PET-OMat-S (machine-learned potential) predicts that TiVSi4 in Amm2 has a formation energy from the elements of -0.43 eV/atom.
GGA-PBEsol predicts that Ru2NiAl in No. 225 (at 6 GPa) has a mean atomic volume of 12.3 Å^3/atom.
GFN1-xTB (tight binding) predicts that TiS2 in No. 164 (+1.2% biaxial strain in the (0001) plane) (remark: doubtful: it relaxed to a cell whose proportions differ from the given one's by over 8%; without LO-TO splitting) has a highest-frequency Γ mode without LO–TO splitting of 308 1/cm.
GGA-PBE predicts that Ta3AlC2 in No. 194 (+1% biaxial strain in the (0001) plane) has a D(E) averaged from about 0.4 eV below to about 0.4 eV above EF of 0.234 states/eV per atom, an energy difference ΔE with respect to the unstrained lattice of 4.019 meV per atom and a mean in-plane stress (negative in compression) of 4.498 GPa.